DFT results

diamond-cubic Ge
functional: GFN1-xTB (tight binding)
theoretical Vickers hardness (H_v, empirical model): 4.948 GPa
polycrystalline longitudinal elastic wave velocity v_l: 4.782 km s⁻¹
polycrystalline transverse sound velocity: 2.574 km s⁻¹
θ_D from elastic constants: 295.0 K
measured: microindentation hardness = 800 kgf/mm² (single crystal), longitudinal speed of sound = 5400 m/s, transverse speed of sound = 3.18 km/s (298 K, quasi-isotropic), Debye temperature = 360 K (diamond type)